DFT results

WAlSe3S (space group Amm2) by SOGGA (remark: doubtful: the cell and its end members may not have kept one structure) → enthalpy of mixing ΔH$_{mix}$ from the Cmmm end members WAlS$_{4}$ and WAlSe$_{4}$ -22.13 meV/atom
orthorhombic WAlSe$_{2}$S$_{2}$ (space group Cmmm, orthorhombic) by optB88-vdW (remark: doubtful: the cell and its end members may not have kept one structure) → enthalpy of mixing ΔH$_{mix}$ from the Cmmm end members WAlS$_{4}$ and WAlSe$_{4}$ -25.14 meV/atom
orthorhombic WAlSeS$_{3}$ (space group Amm2, orthorhombic) by SOGGA (remark: doubtful: the cell and its end members may not have kept one structure) → enthalpy of mixing ΔH$_{mix}$ from the Cmmm end members WAlS$_{4}$ and WAlSe$_{4}$ 9.689 meV/atom